Simulation summary

[AM05] Pb2SrF6 [No. 71]: electron band mass = 0.78 m0
[DFT (PBEsol)] Na2MoF5 [P4/mmm] (remark: not the ground state): electron band mass = 0.62 m0